In4AlP2As3 [R3m]
functional: PBEsol
formation energy from the elements: -0.24 eV atom⁻¹

CaLaRh2 [Fm-3m]
functional: WC
formation energy from the elements: -0.48 eV atom⁻¹

WRuCo2 [I-4m2]
functional: PET-OMat-S (machine-learned potential)
formation energy from the elements: 0.03 eV atom⁻¹

LiSr2O6I [R-3]
functional: r2SCAN
formation energy from the elements: -2.05 eV atom⁻¹

In7P3AsSb3 [R3m]
functional: PBEsol
formation energy from the elements: -0.10 eV atom⁻¹

LuTiSn [P4/nmm]
functional: LDA
formation energy from the elements: -0.52 eV atom⁻¹

MgSm3Y2 [P4/mmm]
functional: PBEsol
formation energy from the elements: 0.02 eV atom⁻¹

Nb2VZn [P4/mmm]
functional: PBEsol
formation energy from the elements: -0.01 eV atom⁻¹